Q: What does MS-PBEl give for AgBaF6 [C2/m, no. 12]?
A: The electronic density of states near the Fermi level (within about 0.2 eV) is 0.374 states/eV per atom.

Q: What does HSE06 give for the (10-10) facet of Pt2RhMg3 [P-3m1, no. 164] (3.8 Å thick film) (remark: doubtful)?
A: The electronic density of states near the Fermi level (within about 0.2 eV) is 0.361 states/eV per atom.

Q: What does r2SCAN+rVV10 give for a neutral native manganese interstitial (Mn_i) in GaMnGe [I4/mmm, no. 139] (supercell size: 30 atoms)?
A: The electronic density of states near the Fermi level (within about 0.4 eV) is 0.440 states/eV per atom, the spin polarization near the Fermi level is -7.09 %, the total magnetization of the cell is 32.72 μB and the largest on-site spin moment is 3.215 μB.

Q: What does HSE06 give for wurtz-kesterite ZnCu2SiS4?
A: The computed largest gap near E_F is 3.059 eV and the computed energy of the lowest unoccupied state relative to the highest occupied state is 3.059 eV.
Experimentally, ZnCu2SiS4 (wurtz-stannite, Pmn21) has a band gap of 2.99 eV (indirect, E perpendicular to c, extrapolated to 0 K).

Task: estimate the r2SCAN+SOC result for the (110) facet of SnPb4SeTe4 [I4mm, no. 107] (9.5 Å thick film) (remark: doubtful: it includes the strain energy of another functional's geometry).
Answer: surface energy σ 0.2 J/m²

Q: What does PBEsol give for cerium on the titanium site (Ce_Ti) in L12 Pt3Ti [Pm-3m, no. 221] (substitution level 1/8)?
A: The a-axis lattice constant is 3.928 Å, the doped-site bond distance d_avg, averaged over the 12 nearest neighbours is 2.853 Å and the atomic volume change ΔΩ/Ω_0 is 2.209 %.

Task: estimate the PET-MAD-S 1.6 (machine-learned potential) result for TlBeBr3 [C2/m, no. 12].
Answer: K_0 12 GPa

Task: estimate the PBEsol result for the (010) facet of Sc2S3 [Fddd, no. 70] (5.1 Å thick film).
Answer: computed E_g 1.6 eV
When bulk Sc2S3 (Fddd) is measured, the band gap is 2.8 eV.

Task: estimate the PBEsol result for titanium on the niobium site (Ti_Nb) in W2NbTa [F-43m, no. 216] (substitution level 1/8).
Answer: electronic density of states near the Fermi level (within about 0.4 eV) 0.729 states/eV per atom

Task: estimate the HSE06 result for a neutral vacancy on the lanthanum sublattice (V_La) in cubic Laves phase Al2La (Al-rich case, periodic cell with 24 atoms) (remark: doubtful: it includes the strain energy of another functional's geometry).
Answer: formation energy 0.3 eV

Q: What does PBEsol give for Ni12AgSn3 [P4/mmm]?
A: The elastic stiffness c13 is 156.2 GPa, the elastic stiffness c33 is 255.8 GPa, the elastic stiffness c44 is 105.0 GPa, the largest on-site spin moment is 0.441 μB and the ν_VRH is 0.321.

Task: estimate the LDA result for scandium on the strontium site (Sc_Sr) in cubic perovskite SrCsF3 (substitution level 1/8) (remark: doubtful: it includes the strain energy of another functional's geometry).
Answer: substitution energy E_sub 1.6 eV